First-principles data

[r²SCAN] Cu₂GeS₂Te (space group Imm2, No. 44), +1% uniaxial strain along [010]: longest distance from Te to its first shell of neighbours = 2.625 Å, mean transverse strain = -0.265 %
[LDA] hexagonal GST-147, +1.5% uniaxial strain along [11-20]: volume = 30.5 Å³ per atom
[SevenNet-0+D3(BJ) (machine-learned potential)] BiSbS₃ (space group Pmn2₁, No. 31) (remark: without LO-TO splitting): highest zone-center phonon = 282 cm⁻¹
[MACE-MPA-0 (machine-learned potential)] Sc2GaP (space group Cmcm), -0.5% biaxial strain in the (001) plane: lowest optical phonon at the zone centre (negative if imaginary) = 79.47 cm⁻¹
[r²SCAN] calcium disulfide (space group I4/mcm, No. 140), on the lattice of BaS2: mean distance to the nearest neighbour = 2.518 Å, mean distance from the Ca site to its 8 nearest neighbours = 3.264 Å
[r2SCAN+D3(BJ)] Ca2AlNO2 (space group Cmc21): electron effective mass = 0.38 electron masses
[r²SCAN] ZrLiAsO₅ (space group C2/c, No. 15): lowest optical phonon at the zone centre (negative if imaginary) = -136.8 cm⁻¹, mean electronic relative permittivity = 3.327, long-wavelength refractive index (mean over directions) = 1.824
[LDA] Mn₃Mg₂O₈ (space group P6₃mc, No. 186): largest spin moment on one atom = 2.673 μB
[GGA-PBEsol] SnGeO₄ (space group Pmn2₁, No. 31): computed band gap = 1.00 eV
[HSE06+D3(BJ)] VWS₃Se (space group P3m1, No. 156): elastic constant C13 = 22.02 GPa, elastic constant C33 = 78.12 GPa, elastic constant C44 = 25.57 GPa, largest spin moment on one atom = 1.054 μB, Poisson's ratio (Hill average) = 0.205
[GGA-PBEsol] Al₂InAsP₂ (space group P3m1, No. 156): hole mass (harmonic mean over directions) = 0.249 m_e, shear modulus (Hill average) = 38.11 GPa, Young's modulus (Hill average) = 97.69 GPa, elastic constant C11 = 132.9 GPa, elastic constant C12 = 49.45 GPa
[r²SCAN] In₂AlCo₄Ge (space group Pmmm, No. 47), +4.5% biaxial strain in the (001) plane: density of states within about 0.2 eV of the Fermi level = 0.498 states/eV per atom, spin polarisation near the Fermi level = -16.16 %, largest spin moment on one atom = 1.026 μB, energy relative to the unstrained cell = 40.21 meV/atom, mean in-plane stress, positive in tension = 9.512 GPa
[r²SCAN] Sr2Cu2InSi (space group P4mm): phonon-limited resistivity at 300 K = 29.7 μΩ cm
[r²SCAN] Al₂GaScN₄ (space group P4̄2m, No. 111), -3% uniaxial strain along [001]: lattice constant a = 4.568 Å, lattice constant c = 4.434 Å, density = 4.032 g/cm³, mean distance to the nearest neighbour = 1.935 Å, shortest distance from Ga to its first shell of neighbours = 1.972 Å, longest distance from Ga to its first shell of neighbours = 1.972 Å
[GGA-PBEsol] SrMnSn (space group P4/nmm) (remark: not the ground state): density of states within about 0.4 eV of the Fermi level = 0.811 states/eV per atom, spin polarisation near the Fermi level = -26.57 %, largest spin moment on one atom = 3.703 μB
[GGA-PBEsol] ZnAu₅Ca (space group I4̄m2, No. 119): phonon-limited resistivity at 300 K = 17.9 μΩ cm